DFT results

Compound	System	Method	Remark	Result
CF3 on fluorinated α-Al2O3(0001) with 15.3 bridging F/nm²	undissociated, 0.73 molecules/nm²	r²SCAN+rVV10	-	deformation energy of the surface 0.00 eV; deformation energy of the adsorbate 0.00 eV; interaction energy of the deformed adsorbate and surface -0.21 eV; nonlocal dispersion term of the adsorption energy -0.14 eV; zero-point energy change on adsorption 0.02 eV; highest harmonic wavenumber of the adsorbate 1223 cm-1
Y(EtCp)3 adsorbed on α-cristobalite SiO2(101) with 4.9 single silanols per nm²	undissociated, 0.61 molecules/nm²	r²SCAN+rVV10	-	deformation energy of the surface 0.34 eV; deformation energy of the adsorbate 0.37 eV; interaction energy of the deformed adsorbate and surface -2.05 eV; nonlocal dispersion term of the adsorption energy -0.68 eV
H2O on the GaN(0001) surface with three F atoms per four top-layer Ga	undissociated, 0.95 molecules/nm²	r²SCAN+rVV10	the slab has an unscreened polarization field; a bond of the surface opens	deformation energy of the surface 0.67 eV; deformation energy of the adsorbate 0.08 eV; interaction energy of the deformed adsorbate and surface -2.69 eV; nonlocal dispersion term of the adsorption energy -0.12 eV; zero-point energy change on adsorption 0.13 eV; highest harmonic wavenumber of the adsorbate 3375 cm-1
NH2 adsorbed on hydroxylated monoclinic HfO2(-111), with 2.3 terminal OH, 2.3 bridging OH and 2.3 H2O per nm²	undissociated, 0.76 molecules/nm²	r²SCAN+rVV10	-	deformation energy of the surface 0.19 eV; deformation energy of the adsorbate 0.04 eV; interaction energy of the deformed adsorbate and surface -1.31 eV; nonlocal dispersion term of the adsorption energy -0.16 eV; zero-point energy change on adsorption 0.13 eV; highest harmonic wavenumber of the adsorbate 3552 cm-1
atomic O adsorbed on GaAs(100)-(2×2), ending in As dimers with one H each	coverage of 0.78 × 10¹⁴ cm⁻²	r²SCAN+rVV10	at best metastable, as a reacted form is lower in r2SCAN+rVV10; a bond of the surface opens	deformation energy of the surface 1.64 eV; interaction energy of the deformed adsorbate and surface -6.46 eV; nonlocal dispersion term of the adsorption energy -0.06 eV; zero-point energy change on adsorption 0.07 eV; highest harmonic wavenumber of the adsorbate 545 cm-1
EtOH adsorbed on bare β-Ga2O3(010)	coverage 0.73 per nm², intact	r²SCAN+rVV10	the surface is metastable, as it has a lower form	deformation energy of the surface 0.35 eV; deformation energy of the adsorbate 0.23 eV; interaction energy of the deformed adsorbate and surface -2.60 eV; nonlocal dispersion term of the adsorption energy -0.27 eV
atomic H adsorbed on diamond(111), with one H on each top C atom	coverage 1.14 per nm²	r²SCAN+rVV10	-	deformation energy of the surface 0.01 eV; interaction energy of the deformed adsorbate and surface -0.13 eV; nonlocal dispersion term of the adsorption energy -0.04 eV; zero-point energy change on adsorption 0.04 eV; highest harmonic wavenumber of the adsorbate 418 cm-1
MeOH adsorbed on Co(0001), with a full layer of H in fcc hollows	undissociated, 1.19 molecules/nm²	r²SCAN+rVV10	-	deformation energy of the surface 0.01 eV; deformation energy of the adsorbate 0.00 eV; interaction energy of the deformed adsorbate and surface -0.28 eV; nonlocal dispersion term of the adsorption energy -0.17 eV; zero-point energy change on adsorption 0.02 eV; highest harmonic wavenumber of the adsorbate 3794 cm-1
SiH(NMe2)3 adsorbed on bare AlN(10-10)	undissociated, 1.08 molecules/nm²	r²SCAN+rVV10	at best metastable, as a reacted form is lower in r2SCAN+rVV10	deformation energy of the surface 0.44 eV; deformation energy of the adsorbate 0.92 eV; interaction energy of the deformed adsorbate and surface -3.93 eV; nonlocal dispersion term of the adsorption energy -0.73 eV
BCl3 on unpassivated, bare Ti(0001)	undissociated, 0.84 molecules/nm²	r²SCAN+rVV10	the slab's magnetism is unchecked; the slab's magnetism is probably much exaggerated; at best metastable, as a reacted form is lower in r2SCAN+rVV10	deformation energy of the surface 0.30 eV; deformation energy of the adsorbate 1.82 eV; interaction energy of the deformed adsorbate and surface -4.90 eV; nonlocal dispersion term of the adsorption energy -0.39 eV; zero-point energy change on adsorption -0.01 eV; highest harmonic wavenumber of the adsorbate 595 cm-1
phenol adsorbed on bare Si(100), with buckled dimers (p(2×2))	coverage 0.85 per nm², intact	r²SCAN+rVV10	-	deformation energy of the surface 0.46 eV; deformation energy of the adsorbate 2.43 eV; interaction energy of the deformed adsorbate and surface -4.56 eV; nonlocal dispersion term of the adsorption energy -0.38 eV
GaEt3 adsorbed on bare Ge(100), with buckled dimers (p(2×2))	coverage 0.78 per nm², intact	r²SCAN+rVV10	at best metastable, as a reacted form is lower in r2SCAN+rVV10	deformation energy of the surface 0.16 eV; deformation energy of the adsorbate 0.52 eV; interaction energy of the deformed adsorbate and surface -1.92 eV; nonlocal dispersion term of the adsorption energy -0.50 eV
SiH2I2 on (2×1) Si0.5Ge0.5(100) with the dimer dangling bonds saturated by hydrogen, one H per dimer atom	undissociated, 0.82 molecules/nm²	r²SCAN+rVV10	one random arrangement of the alloy	deformation energy of the surface 0.02 eV; deformation energy of the adsorbate 0.00 eV; interaction energy of the deformed adsorbate and surface -0.42 eV; nonlocal dispersion term of the adsorption energy -0.31 eV; zero-point energy change on adsorption 0.01 eV; highest harmonic wavenumber of the adsorbate 2256 cm-1
ZrCl4 precursor or reactant on an unpassivated β-Mo2N(001) surface	undissociated, 0.69 molecules/nm²	r²SCAN+rVV10	the surface is metastable, as it has a lower form	deformation energy of the surface 0.55 eV; deformation energy of the adsorbate 2.73 eV; interaction energy of the deformed adsorbate and surface -7.62 eV; nonlocal dispersion term of the adsorption energy -0.80 eV; zero-point energy change on adsorption 0.04 eV; highest harmonic wavenumber of the adsorbate 308 cm-1
SiH2(NMe2)2 adsorbed on bare monoclinic ZrO2(-111)	undissociated, 0.75 molecules/nm²	r²SCAN+rVV10	-	deformation energy of the surface 0.53 eV; deformation energy of the adsorbate 2.06 eV; interaction energy of the deformed adsorbate and surface -4.80 eV; nonlocal dispersion term of the adsorption energy -0.74 eV
NMe3 adsorbed on bare Ir(111)	undissociated, 0.98 molecules/nm²	r²SCAN+rVV10	-	deformation energy of the surface 0.13 eV; deformation energy of the adsorbate 0.08 eV; interaction energy of the deformed adsorbate and surface -1.84 eV; nonlocal dispersion term of the adsorption energy -0.54 eV
CH2F2 adsorbed on bare TiN(100)	coverage 0.86 per nm², intact	r²SCAN+rVV10	the program warned about an electronic state	deformation energy of the surface 0.02 eV; deformation energy of the adsorbate 0.01 eV; interaction energy of the deformed adsorbate and surface -0.54 eV; nonlocal dispersion term of the adsorption energy -0.22 eV; zero-point energy change on adsorption 0.03 eV; highest harmonic wavenumber of the adsorbate 3149 cm-1
Zr(NMe2)4 adsorbed on W(110), with half a layer of O in threefold hollows (2×1)	coverage 0.88 per nm², intact	r²SCAN+rVV10	partly dissociated, with a bond stretched by over 18%	deformation energy of the surface 0.80 eV; deformation energy of the adsorbate 2.89 eV; interaction energy of the deformed adsorbate and surface -6.79 eV; nonlocal dispersion term of the adsorption energy -1.41 eV
Mo(C6H6)2 on NH2/NH-covered amorphous Si3N4 (4.3 and 4.3 per nm², respectively)	undissociated, 0.86 molecules/nm²	r²SCAN+rVV10	one small patch, and a learned potential made the glass; the surface is metastable, as it has a lower form	deformation energy of the surface 0.00 eV; deformation energy of the adsorbate 0.02 eV; interaction energy of the deformed adsorbate and surface -0.85 eV; nonlocal dispersion term of the adsorption energy -0.51 eV
Ti(OiPr)4 adsorbed on hydroxylated bixbyite Y2O3(111), with 3.1 bridging OH per nm²	undissociated, 0.52 molecules/nm²	r²SCAN+rVV10	-	deformation energy of the surface 0.68 eV; deformation energy of the adsorbate 1.34 eV; interaction energy of the deformed adsorbate and surface -5.27 eV; nonlocal dispersion term of the adsorption energy -0.97 eV
XeF2 on hydroxylated rutile SnO2(110) (4.7 terminal OH, 4.7 bridging OH per nm²)	undissociated, 0.78 molecules/nm²	r²SCAN+rVV10	-	deformation energy of the surface 0.04 eV; deformation energy of the adsorbate 0.00 eV; interaction energy of the deformed adsorbate and surface -0.52 eV; nonlocal dispersion term of the adsorption energy -0.24 eV; zero-point energy change on adsorption 0.02 eV; highest harmonic wavenumber of the adsorbate 528 cm-1
NF3 on wurtzite-type ZnO(10-10) bearing 3.0 singly coordinated OH, 3.0 bridging OH and 3.0 molecular H2O per nm²	undissociated, 0.75 molecules/nm²	r²SCAN+rVV10	at best metastable, as a reacted form is lower in r2SCAN+rVV10	deformation energy of the surface 0.00 eV; deformation energy of the adsorbate 0.00 eV; interaction energy of the deformed adsorbate and surface -0.30 eV; nonlocal dispersion term of the adsorption energy -0.18 eV; zero-point energy change on adsorption 0.02 eV; highest harmonic wavenumber of the adsorbate 1037 cm-1
SiH3(NMe2) adsorbed on bare hexagonal La2O3(0001)	undissociated, 0.83 molecules/nm²	r²SCAN+rVV10	-	deformation energy of the surface 0.70 eV; deformation energy of the adsorbate 2.99 eV; interaction energy of the deformed adsorbate and surface -4.97 eV; nonlocal dispersion term of the adsorption energy -0.42 eV
trisilylamine adsorbed on a free monolayer of h-BN	undissociated, 0.74 molecules/nm²	r²SCAN+rVV10	-	deformation energy of the surface 0.00 eV; deformation energy of the adsorbate 0.05 eV; interaction energy of the deformed adsorbate and surface -0.53 eV; nonlocal dispersion term of the adsorption energy -0.32 eV